Calculated properties

According to DFT-HSE06, Fe on Ga's site next to P on N's site in wurtzite GaN in P63mc (charge +1, spin 2, about C3v symmetry) (remark: may be spin-contaminated) has a total iron spin population of 3.66 electrons, a total gallium spin population of 0.11 electrons, a total nitrogen spin population of 0.45 electrons and a total phosphorus spin population of -0.21 electrons.
At the DFT-HSE06 level, the Y_Al–V_Al complex in AlN (aluminum nitride) (charge -1, spin 1, about Cs symmetry, nucleus: Al with 4 N at 1.78 to 1.92 Å, 3.14 Å from the atom with the most spin, mean of 2 alike) (remark: the isotropic part lacks core polarization) shows an isotropic component of the aluminum-27 hyperfine interaction of -3.03 MHz and a ²⁷Al anisotropic hyperfine constant b (A∥ = a + 2b) of 0.37 MHz.
At the level of a mean-field microkinetic model on r2SCAN+rVV10//rev-vdW-DF2 (worse than guessing on published processes), thermal ALD of Mo on Mo(321) from Mo(PhEt)2, then O3, then H2 (doses: 10 Pa for 2 s then 100 Pa for 10 s then 100 Pa for 10 s, with 5 s purges, PhEt: ethylbenzene) (remark: this model missed its lab check; every site acts as a step edge in the model; the precursor already loosens a ligand as it lands; the model has no sink for the precursor's carbon, so any that stays limits growth; saturation is unsure, as dense layers rebuild the surface; near this end, the lack of growth may be false, as a ligand can't leave in the model) shows a T_low of the atomic layer deposition window, scanned from 50 to 400 °C of 400 °C.
At the r2SCAN+rVV10 level, I adsorbed on clean Au(100), coverage 11.9 nm⁻² (lateral cell area of 1.34 nm²) (remark: a lower structure may exist; a rebuilt layer, which a real surface needn't reach) shows an average Bader charge on added I atoms coordinated to 2 Au of -0.07 e and a ⟨d(I–Au)⟩ for added I bonded to 2 Au of 2.729 Å.
According to PBEsol on HSE06 geometries, a Pd_Zn center in ZnO (zinc oxide) (charge +2, spin 1, about C3v symmetry, nucleus: O with 3 Zn at 2.00 to 2.01 Å and 1 Pd at 2.01 Å, 2.01 Å from the atom with the most spin) has a ¹⁷O Fermi contact term of -0.27 MHz, a ¹⁷O dipolar hyperfine coupling T (A∥ = a_iso + 2T) of 0.89 MHz, an electric quadrupole interaction constant eQV_zz/h of O-17 of -4.27 MHz and a net spin within the atom's Voronoi cell of -0.007 electrons.
At the LAK on r2SCAN geometries level, an O atom (bonded to 1 In and 2 Ga; 3.68 Å from the defect) at interstitial H (charge +1; as a hydroxyl; nearest metals Zn at 2.5 Å, Ga at 2.7 Å, In at 2.8 Å, Zn at 3.0 Å and Zn at 3.1 Å) in amorphous mixed oxide of indium, gallium and zinc in the atomic proportions 1:3:6 (remark: such values missed their lab check; a learned potential made the glass) shows a ¹⁷O quadrupolar coupling constant C_Q of 5.45 MHz.
At the DFT-r2SCAN level, a Ga atom (bonded to 4 O at 1.80 to 1.88 Å) in amorphous Ga-Zn-O with Ga:Zn = 1:1 (defect-free, melt-quenched sample 3) (remark: such values missed their lab check; a learned potential made the glass) shows a NQCC C_Q for Ga-71 of 13.9 MHz and an EFG asymmetry parameter η of 0.84.
According to RPBE on r2SCAN+rVV10 geometries, a short-circuited W(110)/Hf0.5Zr0.5O2(001)/W(110) capacitor with a polar Pca2_1 film (8 cation planes thick, ordered alloy, bcc W strained to fit the film, abrupt single-domain model, polarization counted from cubic fluorite, with Ta in place of all the outermost cations and 1/2 O added for each outermost cation at its top interface, polarized toward the top interface) (remark: not checked against measurements) has an out-of-plane electric field E_z inside the film (negative if antiparallel to P) of -1.1 MV/cm.
At the r2SCAN ΔSCF level, the C_Si–F_C complex in 4H-silicon carbide in P6_3mc, No. 186 (4H polytype, charge -1, on the C site with 4 Si at 1.88 to 1.90 Å and the Si site with 4 C at 1.89 to 1.90 Å, atom: C with 3 C at 1.61 to 1.62 Å, part of the defect) (remark: such values missed their lab check) shows a C 1s binding energy minus its site-averaged value in the defect-free lattice of 0.77 eV, a C 1s initial-state CLS vs. site-averaged C in the defect-free host of 1.38 eV and a ΔE_B(C 1s) due to final-state effects (vs. site-averaged C in the pristine host) of -0.61 eV.
According to DFT-PBEsol, perovskite SrZrO3 with 1 Cd for Sr in 8 formula units (stress-free, space group Pm, pseudocubic axes a ≤ b ≤ c, single domain at 0 K and fixed strain) (remark: the same calculation in r2SCAN+rVV10 missed its lab check; the cell is polar, so this may be a frozen ferroelectric's response) has a lowest principal static dielectric constant of 34.7, a middle eigenvalue of the static dielectric tensor of 38.2 and a static dielectric constant κ along the highest-permittivity principal axis of 40.9.
At the DFT-r2SCAN level, the polar Pca2₁ phase of HfO2 with 3.12 cat.% Be and compensating vacancies on 1.56% of O sites ((001) film, -2% biaxial strain, Hf31BeO63 SQS cell, homogeneous polarization switching via Pbcm with O crossing the cation planes) (remark: not checked against measurements) shows a switching barrier E_b of 160.3 meV per formula unit, a total energy change on polarization reversal with the dopant configuration frozen of 12.8 meV per formula unit and a half of the polarisation reversal 2P_s along the c-axis of 70.7 μC/cm2.
According to rev-vdW-DF2, an ordered monolayer of the silanetriol C4H12O3Si (O-H* + R-Si(OH)3 → O-Si(OH)2R* + H2O, R = butyl) on hydroxylated monoclinic ZrO2(-111), with 4.5 bridging OH per nm² (4.51 molecules per nm², 2 per cell) (remark: not checked against measurements; the silanes aren't cross-linked; includes a rearrangement of the surface) has a reaction energy per molecule relative to the uncoated surface and gas-phase molecules (negative = favorable) of -1.33 eV and a ΔE_rxn per unit area (vs uncoated surface + gas, negative if exothermic) of -6.0 eV/nm².
According to DD-r2SCAN, the V_O–V_O complex in alpha-alumina in R-3c, No. 167 (total spin moment of 1 μB in the +3 charge state and 0 μB in the +2 charge state) (remark: one charge is never the lowest (negative U); a lower electronic state was found; the pair isn't bound at some charges; such barriers missed their lab check, and real ones can be far lower) has a classical barrier to hole trapping by the defect in charge state +2, from configuration-coordinate curves of 1.08 eV and a Marcus barrier height for hole trapping at the defect with charge +2 of 1.05 eV.
At the level of a mean-field microkinetic model on RPBE//rev-vdW-DF2 (worse than guessing on published processes), the thermal ALD process for NiSi with Ni(CO)4 as the first precursor and SiH4 as the second reactant on Ni- and Si-co-terminated NiSi(111) (doses: 10 Pa for 2 s then 100 Pa for 10 s, with 5 s purges) (remark: this model missed its lab check; growth from the precursor alone may be false; the model has no sink for the precursor's carbon, so any that stays limits growth; no growth of NiSi; that may be false, as this functional puts deposition too far uphill) shows a net number of Ni atoms deposited per unit area per cycle at 300 °C of 0.00 atoms/nm² and a net number of Si atoms deposited per unit area per cycle at 300 °C of 0.044 atoms/nm².
According to HSE06 on r2SCAN geometries, an O atom (neighbours In at 2.13 Å (which has 5 O), In at 2.16 Å (5 O), In at 2.29 Å (6 O), In at 2.49 Å (6 O); 3.67 Å from the defect) at an O vacancy holding one H (charge +1; as H on metal; the missing O was bonded to 3 In; nearest metals In at 2.1 Å, In at 2.2 Å, In at 2.9 Å, In at 3.7 Å and In at 3.7 Å) in amorphous mixed oxide of indium, gallium and zinc in the atomic proportions 4:1:1 (remark: such values missed their lab check; a learned potential made the glass) has a ¹⁷O quadrupolar coupling constant C_Q of -1.98 MHz and an EFG asymmetry parameter η of 0.37.
According to DFT-r2SCAN, heavily doped AlP (F-43m) with 3.12% substitution of P by Ge ([Ge] = 7.6×10²⁰ cm⁻³) (neutral dopant in a -43m configuration, repeated periodically, cell clamped at the dopant-free r2SCAN lattice, SO coupling ignored) (remark: not checked against measurements; another form is close in energy, and other methods may prefer it; its carriers are neither clearly free nor bound) has a doping-induced shift ΔE of the lowest sublevel of the split CB edge for minority-spin electrons of 0.010 eV, a minority-spin spectral weight of the lowest CBM sublevel of 33 %, a change in energy with doping of the next-to-lowest level split from the bottom of the conduction band, for minority spin of 0.051 eV and a CBM spectral weight in the second lowest of its split levels (minority spin) of 66 %.
At the DFT-HSE06 level, a Re substitutional on Sn in cassiterite (SnO2) (charge +2, spin 1/2, about D2h symmetry, nucleus: O with 1 Re at 1.94 Å and 2 Sn at 2.14 to 2.17 Å, 1.94 Å from the atom with the most spin, mean of 4 alike) shows an oxygen-17 hyperfine interaction tensor eigenvalue closest to zero of 3.65 MHz, a ¹⁷O principal hyperfine coupling constant (middle by magnitude) of 7.15 MHz, a ¹⁷O HFC principal value A_ii (greatest in magnitude) of -12.1 MHz and a core spin-polarisation contribution to A_iso(¹⁷O) of 0.90 MHz.
According to HISS, a C_O center in MgO (magnesium oxide) (total spin moment of 3 μB in the +1 charge state and 2 μB in the 0 charge state) has a ΔQ (+1/0) of 1.44 amu^½ Å and a maximum ionic displacement between the +1 and 0 charge states of 0.09 Å.
According to DFT-PBEsol, the band of the symmetric N-H stretch of weakly hydrogen-bonded NH2 bonded to Hf and Si (mixed with the symmetric N-H stretch of weakly hydrogen-bonded NH2 bonded to Si; one mode per cell) at the reacting site after the step N-H* + HfCl4 → N-HfCl3* + HCl on amorphous Si3N4 at surface coverages of 4.3 nm⁻² for NH2 and 4.3 nm⁻² for NH (lateral cell size 1.2 nm²) (remark: not checked against measurements; one small patch, and a learned potential made the glass; the product may have lower forms) has a per-cell infrared absorption intensity for light polarized normal to the surface of 1.1 km/mol.
At the DFT-r2SCAN level, an O atom (bonded to 4 In; 3.28 Å from the defect) at interstitial H (charge +1; as a hydroxyl; nearest metals In at 2.4 Å, In at 2.6 Å, In at 2.7 Å, In at 2.9 Å and In at 3.0 Å) in In2O3 with an amorphous structure (remark: such values missed their lab check; a learned potential made the glass) shows a ¹⁷O quadrupolar coupling constant C_Q of 3.24 MHz and an EFG asymmetry parameter η of 0.72.
At the r2SCAN molecular dynamics level, the recoil ejection of S from the surface of initially bare Cu(111), then modified (added S: 18.2 per nm²) (kick along the outward normal to the S atom, which has 3 S-Cu bonds to the surface and is outermost, 0.66 nm² cell at 0 K) (remark: not checked against measurements) shows an outward kinetic energy of the emitted sulfur atom far from the surface, estimated for a recoil of 5.235 eV of 0.04 eV and an outward kinetic energy of the emitted sulfur atom far from the surface, estimated for a recoil of 6.855 eV of 1.92 eV.
According to DFT-r2SCAN, Mg on In's site next to N on P's site in zinc-blende InP in F-43m (charge -1, C3v symmetry, local vibrational mode: the 3rd highest of 4, in a phonon gap) has a fractional contribution to the mode's kinetic energy from the 2nd largest contributor of 3 indium atoms 2.23 Å from the defect's nitrogen of 0.04, a kinetic energy distribution (KED) fraction for the 3rd most contributing of 3 In atoms located 2.23 Å from the defect N of 0.04 and a displacement angle θ relative to ⟨111⟩ (defect Mg) of 5 °.
According to optB88-vdW//rev-vdW-DF2, IrCl(CO)3(ads) → Ir(CO)3(ads) + Cl(ads) on Ir(111) at a Si precoverage of 7.8 nm⁻² (simulation cell of 1.03 nm² in the surface plane) (remark: the same calculation in rev-vdW-DF2 missed its lab check on clean surfaces' barriers; the surface itself rearranges) has a transition-state energy referenced to the vapour-phase reactant of -2.35 eV and a TS energy shift, covered minus clean surface, gas-referenced of 0.74 eV.
At the HISS level, C_i near the a-HfO2/a-InGaZn4O7 interface (1.7 Å into the amorphous InGaZn4O7 from interface 2, bonded to 3 O at charge +4, bonded to 2 O + 1 Zn at charge +2, Fermi level at the VBM of amorphous InGaZn4O7, against graphite) (remark: one site in one model; not converged with the cell's size; not checked against measurements) shows a formation energy, charge state +4 of -11.93 eV.
According to HSE06-D3(BJ)//r2SCAN+rVV10, the reaction Zr* + 4 F* + 4 Htfac(g) → Zr(tfac)4(g) + 4 HF(g) (tfac = trifluoroacetylacetonate) at the added Zr atom (originally bonded to 6 F) on β-phase ZrF4(100) with a single added ZrF4 unit (lateral cell area of 1.54 nm²) (remark: r2SCAN+rVV10 missed its lab check on which materials etch) has a ΔE_rxn per atom removed (overall reaction) of 1.50 eV.
According to DFT-r2SCAN, an O atom (bonded to 2 In and 2 Zn; 2.91 Å from the defect) at an O vacancy (charge +2; the missing O was bonded to 4 Zn; nearest metals Zn at 2.5 Å, Zn at 2.6 Å, Zn at 2.6 Å, Zn at 2.9 Å and Zn at 3.0 Å) in amorphous In-Ga-Zn oxide (In:Ga:Zn = 5:1:6) (remark: not checked against measurements; a learned potential made the glass; without the cell's charged background, about 0.2 eV higher per unit of positive charge; with the core hole its sign may differ) has a ΔE_B(O 1s, initial state) with respect to the pristine-film O average of 0.11 eV and a defect-induced initial-state shift in the O 1s binding energy of the same atom of 0.08 eV.
At the r2SCAN molecular dynamics level, the recoil ejection of SO2 from the surface of MoS2 monolayer after addition of O at an areal density of 11.5 per square nanometre (2.747 eV kick of the SO2 group as a whole away from the surface along its normal, attached through 2 S-O bonds, S 3.55 Å below the topmost atom, 1.40 nm² cell at 0 K, one trajectory, fragment = kicked atoms with any co-departing ligands, minus dropped ones) (remark: may be off, as the trajectory didn't conserve energy well) shows a height of the departing fragment above its starting position at 377.03 fs of 3.50 Å.
According to DFT-r2SCAN, a free-standing wire, 1.91 nm across and running along [2-1-10], of MoP (molybdenum phosphide) in P-6m2, No. 187 (64 atoms per unit cell, composition Mo32P32) (remark: magnetic here, unlike the bulk, perhaps spuriously) has a highest atom-resolved magnetic moment of 1.00 μ_B, an algebraically smallest magnetic moment on any atom (largest moment defined as positive) of -0.38 μ_B and a sum of local magnetic moments per 64-atom cell of 2.87 μ_B.
At the G0W0@ωB97X-D3(BJ)//ωB97X-D3(BJ) level, gaseous SiCl3(OMe) (name: trichloro(methoxy)silane) shows an IE of occupied level 1, numbered from the top with degenerate levels merged of 11.8 eV, an IE of occupied level 2, numbered from the top with degenerate levels merged of 11.9 eV, an IE of occupied level 3, numbered from the top with degenerate levels merged of 12.2 eV, an IE of occupied level 4, numbered from the top with degenerate levels merged of 12.5 eV, an IE of occupied level 5, numbered from the top with degenerate levels merged of 12.6 eV and an IE of occupied level 6, numbered from the top with degenerate levels merged of 13.0 eV.
At the ωB97M-V/SMD//B3LYP-D4 level, neutral Si–O bond hydrolysis in SiF3–OSiH3 (SiO2 cluster model) in water (2 additional explicit water molecules, pure water, associative mechanism) (remark: this method missed its lab check) shows a Gibbs free energy of activation ΔG‡ at 25 °C for the greatest climb from the reactants or any previously reached minimum of 31.9 kJ/mol and a base-10 logarithm of the per-bond Eyring rate (s⁻¹) in neat water at 25 °C of 7.2.
At the HSE06 on r2SCAN geometries level, a Ga atom (bonded to 4 O; to 5 O without the defect; 2.43 Å from the defect) at an O vacancy (charge +2; the missing O was bonded to 2 Ga and 1 Zn; nearest metals Zn at 2.1 Å, Ga at 2.4 Å, Zn at 2.9 Å, Ga at 2.9 Å and In at 3.1 Å) in amorphous InGaZnO4 (remark: such values missed their lab check; a learned potential made the glass) shows a NQCC C_Q for Ga-71 of -18.2 MHz.
According to RPBE, diffusion of the pair of substitutional W and a vacancy on Si sites along the (112)[1-10] symmetric tilt grain boundary in C11b MoSi2 (remark: not checked against measurements; the defect's lowest form includes an antisite, and might come apart) has an E_seg relative to the same defect in bulk MoSi2 (negative = bound) of -2.43 eV.